NH2-functionalized Si(100)-(2×1) with one NH2/H pair on each dimer, identically oriented throughout the row, reaction N-H* + GaMe3 → N-GaMe2* + CH4 (first ligand exchange), cell area 1.18 nm² by transition-state theory on HSE06-D3(BJ)//r2SCAN+rVV10 (remark: r2SCAN+rVV10 missed its lab check on barriers) => base-10 logarithm of the forward reaction rate constant (s⁻¹) from the adsorbed complex at 300 °C 3.4, base-10 logarithm of the forward reaction rate constant (s⁻¹) from the adsorbed complex at 400 °C 5.0